DFT results

[rev-vdW-DF2] WMo2S2Se4 (Cm, No. 8), -3.6% biaxial strain in the (001) plane, other dimensions held: E_strained − E_unstrained = 28.45 meV atom⁻¹, mean in-plane stress σ_∥ (positive = tensile) = -6.872 GPa
[PET-OMat-S (machine-learned potential)] MoPtGa (Cmmm), +2% uniaxial strain along [100], other dimensions held: E_strained − E_unstrained = 4.053 meV atom⁻¹, axial stress under uniaxial loading (tensile positive) = 4.129 GPa
[DFT (PBEsol)] In6P3AsSb2 (P3m1, No. 156), -1% uniaxial strain along [0001]: E_strained − E_unstrained = 0.809 meV atom⁻¹, axial stress under uniaxial loading (tensile positive) = -0.887 GPa
[r2SCAN+rVV10] CdTiO3 (Pna21), -2.25% biaxial strain in the (010) plane: E_strained − E_unstrained = 13.53 meV atom⁻¹, mean in-plane stress σ_∥ (positive = tensile) = -8.819 GPa
[PET-OMat-S+D3(BJ) (machine-learned potential)] Cs4IrS4 (C2/m, No. 12), +3% uniaxial strain along [100] (remark: not the ground state): E_strained − E_unstrained = 1.871 meV atom⁻¹, axial stress under uniaxial loading (tensile positive) = 0.520 GPa
[PET-MAD-S 1.6 (machine-learned potential)] ordered In0.8Al0.2P0.8Sb0.2 (Imm2, No. 44), -1.5% biaxial strain in the (001) plane: E_strained − E_unstrained = 3.111 meV atom⁻¹, mean in-plane stress σ_∥ (positive = tensile) = -1.280 GPa
[PET-OMat-S+D3(BJ) (machine-learned potential)] 1T-PtS2, +3% biaxial strain in the (10-10) plane: E_strained − E_unstrained = 11.97 meV atom⁻¹, mean in-plane stress σ_∥ (positive = tensile) = 3.550 GPa
[rev-vdW-DF2] 1T-SnSe2, +1.5% biaxial strain in the (10-10) plane: E_strained − E_unstrained = 2.354 meV atom⁻¹, mean in-plane stress σ_∥ (positive = tensile) = 0.961 GPa
[rigid-ion Morse (force field)] CaZnO2 (Pmmn, No. 59), -1.2% biaxial strain in the (001) plane: E_strained − E_unstrained = 2.765 meV atom⁻¹, mean in-plane stress σ_∥ (positive = tensile) = -3.319 GPa
[PET-OMat-S (machine-learned potential)] YSc2Al2N5 (C2/m, No. 12), -1% biaxial strain in the (001) plane: E_strained − E_unstrained = 3.140 meV atom⁻¹, mean in-plane stress σ_∥ (positive = tensile) = -4.629 GPa
[DFT (PBEsol)] MoCo4Pt (F-43m, No. 216), +3% biaxial strain in the (001) plane, other dimensions held (remark: doubtful): E_strained − E_unstrained = 33.19 meV atom⁻¹, mean in-plane stress σ_∥ (positive = tensile) = 13.59 GPa
[DFT (PBEsol)] ordered Ba0.5Sr0.5Al2S4 (C222, No. 21), -2% biaxial strain in the (100) plane: E_strained − E_unstrained = 4.477 meV atom⁻¹, mean in-plane stress σ_∥ (positive = tensile) = -1.583 GPa
[GFN1-xTB (tight binding)] ordered Si0.5Sn0.5 (P63mc, No. 186), +3% biaxial strain in the (0001) plane: E_strained − E_unstrained = 17.50 meV atom⁻¹, mean in-plane stress σ_∥ (positive = tensile) = 3.283 GPa
[rigid-ion Morse (force field)] rutile SnO2 (P42/mnm), -2.25% biaxial strain in the (100) plane: E_strained − E_unstrained = 12.72 meV atom⁻¹, mean in-plane stress σ_∥ (positive = tensile) = -7.698 GPa
[MACE-MPA-0 (machine-learned potential)] ZnSe (P42/mnm, No. 136), +0.75% biaxial strain in the (100) plane: E_strained − E_unstrained = 0.444 meV atom⁻¹, mean in-plane stress σ_∥ (positive = tensile) = 0.421 GPa
[DFT (r2SCAN)] PbS (Amm2), +1.5% biaxial strain in the (001) plane, other dimensions held: E_strained − E_unstrained = 1.343 meV atom⁻¹, mean in-plane stress σ_∥ (positive = tensile) = 0.503 GPa